Simulation summary

[Sc(HPO₄)(H₂O)₅]⁺(aq), pentagonal bipyramidal, singlet, ligand bound by 2 phosphoryl O, protonated at phosphoryl O; ligand, in any protonation state: phosphate by ωB97M-V/SMD//B3LYP-D4 with no outer waters → Wiberg bond order from Sc to the ligand's phosphoryl O 0.48, lowest Wiberg bond order from Sc to water 0.31, highest Wiberg bond order from Sc to water 0.35